According to r2SCAN+rVV10, Ti₄PbC₃ (P6₃/mmc, No. 194) has a bulk modulus B_0 of 180 GPa.
According to r²SCAN, the (100) SrTm₂S₄ surface (Pnma, No. 62) (remark: 4f levels left out) has an ionization potential (IP) of 5.10 eV.
At the HSE level, CaAl(HPO₄)(PO₄)·2H₂O (P2₁, No. 4) shows a calculated bandgap energy of 7.12 eV.
According to r²SCAN, the (110) Y₁₂Cu₅Sb surface (Immm, No. 71) has a surface energy per unit area of 1.00 J m-2.
According to r2SCAN+rVV10, CuZn₃AlS₅ (P1, No. 1) has a density of 3.92 g/cm3, an energy relative to the most stable decomposition products of 10 meV per atom and a cohesive energy per atom of 3.79 eV atom⁻¹.
At the GGA-PBEsol level, ZrNbC2 (R-3m) shows a modulus of rigidity of 199 GPa and a Young's modulus of 483 GPa. Measurements on Zr0.5Nb0.5C (alloy, Fm-3m) find a Young's modulus of 451 GPa (before irradiation).
At the r²SCAN level, the (010) CdAl₂GeN₄ surface (Pmn2₁, No. 31) shows an ionization potential (IP) of 5.02 eV.
According to r2SCAN+rVV10, Ag2TeSe3 (Cc) has a net magnetic moment μ of 0.00 Bohr magnetons per atom.
At the r²SCAN level, the (010) surface of SrLaZnRuO6 (Pc) shows a surface energy per unit area of 1.23 J m-2.
At the r2SCAN+D4 level, YBiTe₃ (R3m, No. 160) shows a net magnetic moment μ of 0.00 Bohr magnetons per atom.
At the vdW-DF-cx level, Mg₂P₂Se₆ (R3̄, No. 148) shows a density of 4.12 g/cm3 and an energy relative to the most stable decomposition products of -67 meV per atom.
At the r²SCAN level, SmPt3B (P4mm) shows a heat of formation of -1.00 eV atom⁻¹.